Computed values

According to rSCAN, Zr2BiAsSe2 (Cm) (remark: doubtful: it includes the strain energy of another functional's geometry) has an excess enthalpy over a mechanical mixture of Immm ZrAsSe and Immm ZrBiSe of -15.95 meV/atom.